Computed values

CaInNO (Pca2$_{1}$, no. 29) | DFT-PBEsol | atomic volume 16.5 A^3/atom
Mo$_{6}$Al$_{7}$ (R$\bar{3}$m, no. 166) | PET-OMat-S (machine-learned potential) | atomic volume 15.0 A^3/atom
Nb$_{2}$Au (C2/m, no. 12) | DFT-PBEsol | atomic volume 17.4 A^3/atom
Ti6C (P-31m) | DFT (r2SCAN) | atomic volume 15.8 A^3/atom
K2Sb2Fe2O7 (P-3m1) | PBE+U | atomic volume 19.7 A^3/atom
WCo$_{5}$Pd$_{2}$ (Fmmm, no. 69) | MACE-MPA-0 (machine-learned potential) | atomic volume 12.6 A^3/atom
LiVTe2 (P-6m2) | SevenNet-l3i5 (machine-learned potential) | atomic volume 23.9 A^3/atom
Ta$_{3}$WC$_{4}$ (Pm$\bar{3}$m, no. 221) | PET-MAD-S 1.6 (machine-learned potential) | atomic volume 10.9 A^3/atom